First-principles data

- reaction H2* + I* → HI* + H* on Si-terminated TiSi(210) (axes b < c < a): RPBE//rev-vdW-DF2 (remark: not checked against measurements) ΔE_rxn (species adsorbed separately) 0.95 eV
- reaction Ni(CH3N(CH3)CH2CHN(CH3)CH3)* → Ni* + CH3N(CH3)CH2CHN(CH3)CH3* on Ni-terminated δ-Ni2Si(100) (axes b < a < c): RPBE//rev-vdW-DF2 (remark: this method puts whole depositions too far uphill) ΔE_rxn (species adsorbed separately) 0.08 eV
- surface reaction AlHCl_ads → AlCl_ads + H_ads on single-crystal Ru(0001): r2SCAN+rVV10//rev-vdW-DF2 (remark: this method puts whole depositions too far uphill) ΔE_rxn (species adsorbed separately) -0.05 eV
- AlH–acac bond cleavage in AlH(acac)*, leaving AlH* and acac*, on Ir(111), acac: acetylacetonate: rev-vdW-DF2 (remark: this method puts whole depositions too far uphill) ΔE_rxn (species adsorbed separately) 1.58 eV
- W (110), bare, reaction AcOH → C2H3O2* + H* (by C-H scission; AcOH = acetic acid), 1.13 nm² periodic slab model: optB88-vdW//r2SCAN+rVV10 (remark: not checked against measurements) ΔEr for forming the adsorbed products from the non-interacting reactants, with the surface annealed -1.75 eV
- the reaction CCCHCHCHCHCHO* + O* → CCCHCHCHCHCO* + OH* on Cu(111): RPBE//rev-vdW-DF2 (remark: not checked against measurements) ΔE_rxn (species adsorbed separately) -0.58 eV
- the reaction SiH3CH3* → SiH2CH3* + H* on Co/Si-terminated CoSi(100): rev-vdW-DF2 (remark: not checked against measurements) ΔE_rxn (species adsorbed separately) -0.27 eV
- reaction cyclo[CCHCHCHCHCHCHCH]* → CHCHCHCHCCHCHCH* on Al-terminated θ-CuAl2(001): RPBE//rev-vdW-DF2 (remark: not checked against measurements) ΔE_rxn (species adsorbed separately) -0.19 eV
- amorphous InGaZnO₄ with 6.9×10¹⁴ OH/cm², reaction MoO2Cl2 → MoO2Cl* + Cl* at a full inhibitor layer of butanethiol (bound by BuSH + OH* → C4H9S* + H2O; 5.2 per nm²), less one molecule per cell,, 1.16 nm² periodic slab model: rev-vdW-DF2//r2SCAN+rVV10 (remark: not checked against measurements; one patch of a glass that a learned potential made; the slab has a lower form) adsorbed-product state energy with respect to the isolated reactants -0.79 eV
- the reaction Al(CH3)I2* → AlI2* + CH3* on Al-terminated Al3Ta(110): r2SCAN+rVV10//rev-vdW-DF2 (remark: this method puts whole depositions too far uphill) ΔE_rxn (species adsorbed separately) 0.56 eV
- the reaction CH3Cl* → CH3* + Cl* on Si-terminated HfSi(210) (axes b < c < a): r2SCAN+rVV10//rev-vdW-DF2 (remark: not checked against measurements) ΔE_rxn (species adsorbed separately) -1.41 eV
- elementary step Al(CH₃)Cl* + * → AlCl* + CH₃* on Mo(110): r2SCAN+rVV10//rev-vdW-DF2 (remark: this method puts whole depositions too far uphill; a pose with a barely broken bond is lower) ΔE_rxn (species adsorbed separately) -0.75 eV
- reaction CH* → C* + H* on Si-terminated C49-TiSi2(021) (axes a < c < b): rev-vdW-DF2 (remark: not checked against measurements) ΔE_rxn (species adsorbed separately) 0.19 eV
- the reaction MoO2(NH)Br* → MoO2NBr* + H* on Mo/N-terminated β-Mo2N(001): r2SCAN+rVV10//rev-vdW-DF2 (remark: this method puts whole depositions too far uphill; the program warned about an electronic state) ΔE_rxn (species adsorbed separately) 0.32 eV
- otherwise clean Si₀.₇₅Ge₀.₂₅(001)-(2×1) coherently strained to Si (−1.0% strain), reaction Cl* + H* → HCl(g) (recombinative desorption) at neighbouring atoms of two dimers in one row (Si-Cl and Si-H), 2.36 nm² simulation cell: rev-vdW-DF2//r2SCAN+rVV10 (remark: not checked against measurements; one random arrangement of the alloy) ΔE to the non-interacting products (reaction energy) 2.40 eV, reaction energy ΔE before by-product desorption, products adsorbed 2.02 eV, product desorption energy 0.38 eV
- α-cristobalite SiO₂(101) terminated by 4.9 non-geminal single silanol groups per nm², reaction O-SiMe2(NMe2)* + OH → O-SiMe(NMe2)(CH2)* + H2O (hydrogen abstraction by a radical; following O-H* + SiMe2(NMe2)2 → O-SiMe2(NMe2)* + HNMe2; the grafted Si is bonded to one O of the surface), 1.63 nm² simulation cell: RPBE//r2SCAN+rVV10 (remark: not checked against measurements) energy of reaction between isolated reactants and isolated products -0.77 eV, reaction energy excluding product desorption (separated reactants to adsorbed products) -0.76 eV, product desorption energy 0.00 eV